Simulation summary

[DFT (r2SCAN)] NiTi2B2 (Cmmm) (remark: the magnetic order is undecided): magnetic moment per atom = 0.0 μ_B/atom
[r2SCAN+U] AlFeO3 (R-3): magnetic moment per atom = 0.0 μ_B/atom [measured: AlFeO3 (orthorhombic, Pna21): saturation moment per atom 0.08 μB (powder, approximate, spontaneous magnetization per Fe)]
[DFT (r2SCAN)] TiMn2O6 (P-31m): magnetic moment per atom = 0.0 μ_B/atom
[r2SCAN+rVV10] Hg2GeSe4 (I-4): magnetic moment per atom = 0.0 μ_B/atom
[DFT (r2SCAN)] Fe6LiGe6 (P6/mmm): magnetic moment per atom = 0.0 μ_B/atom
[r2SCAN+rVV10] Ge3As2Te6 (R-3m): magnetic moment per atom = 0.0 μ_B/atom
[DFT (r2SCAN)] L12 Cu3Pd (Pm-3m): magnetic moment per atom = 0.0 μ_B/atom
[DFT-PBEsol] GaIrZr4 (P4/mcc): magnetic moment per atom = 0.0 μ_B/atom
[r2SCAN+U] Mn3(AsO4)2 (P21/c): magnetic moment per atom = 0.0 μ_B/atom
[DFT (r2SCAN)] ZnBaLiKF6 (F-43m): magnetic moment per atom = 0.0 μ_B/atom
[DFT (r2SCAN)] Ag3Ti (P4/nmm): magnetic moment per atom = 0.0 μ_B/atom
[hybrid DFT (HSE06)] SnZrO4 (P2/c): magnetic moment per atom = 0.0 μ_B/atom
[r2SCAN+U] Ti6Zn3Li3O16 (P2_1) (remark: the magnetic order is undecided): magnetic moment per atom = 0.0 μ_B/atom
[DFT (r2SCAN)] monoclinic hafnium molybdate (C2/c): magnetic moment per atom = 0.0 μ_B/atom
[DFT (r2SCAN)] InZn2Ti (P4/mmm): magnetic moment per atom = 0.0 μ_B/atom
[DFT (r2SCAN)] NbFeGe (P-62m): magnetic moment per atom = 0.0 μ_B/atom
[DFT (r2SCAN)] C14 Laves phase TiFe2 (P63/mmc): magnetic moment per atom = 1.1 μ_B/atom
[r2SCAN+rVV10] CdBa2Te3 (Pnma): magnetic moment per atom = 0.0 μ_B/atom
[hybrid DFT (HSE06)] ScLaGe2O7 (C2): magnetic moment per atom = 0.0 μ_B/atom
[DFT (r2SCAN)] MoY2O6 (P4_2/mnm): magnetic moment per atom = 0.0 μ_B/atom
[DFT (r2SCAN)] ZnMg2Sc (I4/mmm): magnetic moment per atom = 0.0 μ_B/atom
[r2SCAN+rVV10] Rb2PbSe2 (P21/c): magnetic moment per atom = 0.0 μ_B/atom
[DFT (r2SCAN)] Ga3Ti5 (P6_3/mcm): magnetic moment per atom = 0.2 μ_B/atom
[DFT (r2SCAN)] Mn4TmSi2 (Cmmm) (remark: 4f moments left out): magnetic moment per atom = 0.0 μ_B/atom
[r2SCAN+U] Mn5WP6O24 (P1) (remark: the magnetic order is undecided): magnetic moment per atom = 0.4 μ_B/atom
[DFT (r2SCAN)] IrSi2 (Fm-3m): magnetic moment per atom = 0.0 μ_B/atom
[r2SCAN+rVV10] BiHgRb (P6_3/mmc): magnetic moment per atom = 0.0 μ_B/atom
[DFT (r2SCAN)] α-ZnP2 (P43212): magnetic moment per atom = 0.0 μ_B/atom
[DFT (r2SCAN)] Rh5Mg3B2 (P4/mbm): magnetic moment per atom = 0.0 μ_B/atom
[DFT (r2SCAN)] Co10FeB3 (Fm-3m): magnetic moment per atom = 1.2 μ_B/atom
[DFT (r2SCAN)] Ti3ScN4 (C2/m): magnetic moment per atom = 0.0 μ_B/atom
[DFT (r2SCAN)] holmium monoarsenide (HoAs) (Fm-3m) (remark: 4f moments left out): magnetic moment per atom = 0.0 μ_B/atom